| crystal | case | functional | remark | result |
|---|---|---|---|---|
| amorphous InGaO_x (In/Ga = 1/5) | Ga atom (bonded to 4 O; to 5 O without the defect; 3.83 Å from the defect) at interstitial H (charge -1; as a hydroxyl; nearest metals Ga at 2.3 Å, Ga at 2.5 Å, Ga at 2.6 Å, Ga at 2.7 Å and Ga at 2.7 Å) | r²SCAN | such values missed their lab check; a learned potential made the glass; metals trap two of the electrons, and in HSE06 such forms are almost never as stable as charge +1; includes a lasting rearrangement of the glass | quadrupole interaction constant C_Q of the ⁷¹Ga nucleus -23.2 MHz; EFG asymmetry parameter η 0.86 |
| amorphous Ga-Zn oxide (Ga:Zn = 2:1) | Ga atom (bonded to 5 O; 3.92 Å from the defect) at interstitial H (charge -1; as a hydroxyl; nearest metals Ga at 2.5 Å, Ga at 2.5 Å, Ga at 2.6 Å, Ga at 3.0 Å and Ga at 3.1 Å) | r²SCAN | such values missed their lab check; a learned potential made the glass; metals trap two of the electrons; includes a lasting rearrangement of the glass | quadrupole interaction constant C_Q of the ⁷¹Ga nucleus 10.9 MHz; EFG asymmetry parameter η 0.51 |
| amorphous InGaO_x (In/Ga = 1/2) | Ga atom (bonded to 5 O at 1.87 to 2.05 Å), quenched structure 7, no defects | LAK on r2SCAN geometries | such values missed their lab check; a learned potential made the glass | quadrupole interaction constant C_Q of the ⁷¹Ga nucleus -7.2 MHz |
| amorphous GaZnO_x (Ga/Zn = 1/1) | Ga atom (bonded to 5 O; to 4 O without the defect; 3.89 Å from the defect) at an O vacancy holding two H (charge +2; as one H on metal and a hydroxyl; the missing O was bonded to 2 Ga and 1 Zn; nearest metals Ga at 1.9 Å, Ga at 1.9 Å, Ga at 3.5 Å, Zn at 3.8 Å and Ga at 3.8 Å) | HSE06 on r2SCAN geometries | such values missed their lab check; a learned potential made the glass; includes a lasting rearrangement of the glass | quadrupole interaction constant C_Q of the ⁷¹Ga nucleus 26.3 MHz |